Computed values

Y2HS2 (space group P4/nmm) | r2SCAN+rVV10 | crystal density 4.52 g/cm^3 | decomposition energy (negative if stable) 72 meV atom⁻¹ | cohesive energy per atom 5.38 eV/atom | N(E_F) 0.19 per eV per atom
ZnNaP7 (space group P1) | r2SCAN+rVV10 | crystal density 2.82 g/cm^3 | cohesive energy per atom 3.26 eV/atom
NiYbNaH4 (space group I4mm) | DFT-r2SCAN | crystal density 6.09 g/cm^3 | decomposition energy (negative if stable) 122 meV atom⁻¹ | cohesive energy per atom 2.80 eV/atom | N(E_F) 0.32 per eV per atom
AgBa2LiPo4 (space group P-4m2) | r2SCAN+rVV10 | crystal density 7.57 g/cm^3 | decomposition energy (negative if stable) 17 meV atom⁻¹ | cohesive energy per atom 3.48 eV/atom | N(E_F) 0.11 per eV per atom
CoNb4P (space group P4/mcc) | r2SCAN+rVV10 | crystal density 8.24 g/cm^3 | decomposition energy (negative if stable) 71 meV atom⁻¹ | cohesive energy per atom 6.40 eV/atom | N(E_F) 0.76 per eV per atom; vs experiment: density = 8.2 g/cm³ (Nb4CoSi type, X-ray density, X-ray diffraction)
SrSnP (space group P4/nmm) | r2SCAN+rVV10 | crystal density 4.65 g/cm^3 | decomposition energy (negative if stable) -29 meV atom⁻¹ | cohesive energy per atom 3.88 eV/atom | N(E_F) 0.27 per eV per atom
InPt3H (space group Pm-3m) | DFT-r2SCAN | crystal density 17.14 g/cm^3 | decomposition energy (negative if stable) 57 meV atom⁻¹ | N(E_F) 0.16 per eV per atom
ThAs2 (space group I4/mmm) | r2SCAN+rVV10 | crystal density 8.85 g/cm^3 | decomposition energy (negative if stable) 27 meV atom⁻¹ | cohesive energy per atom 5.37 eV/atom | N(E_F) 0.29 per eV per atom
Au2BaH (space group P-6m2) | DFT-r2SCAN | crystal density 9.96 g/cm^3 | decomposition energy (negative if stable) -12 meV atom⁻¹ | N(E_F) 0.18 per eV per atom
Pd3NaH (space group Pm-3m) | DFT-r2SCAN | crystal density 8.70 g/cm^3 | decomposition energy (negative if stable) 39 meV atom⁻¹ | cohesive energy per atom 3.27 eV/atom | N(E_F) 0.65 per eV per atom
ZnSe7 (space group C2) | r2SCAN+rVV10 | crystal density 5.01 g/cm^3 | cohesive energy per atom 2.71 eV/atom
FeHf2Te (space group P63/mmc) | DFT-r2SCAN | crystal density 10.76 g/cm^3 | cohesive energy per atom 5.15 eV/atom | N(E_F) 0.29 per eV per atom